Calculated properties

DD-PBE0 gives interstitial Cu at the Σ5 (310)[001] symmetric tilt grain boundary in diamond-cubic Si (q = 0, areal solute density of 1 per 0.94 nm²) (remark: not checked against measurements; its electronic state is unsure) a segregation energy from an interstitial site in bulk Si (negative if bound) (most stable site) of -0.39 eV.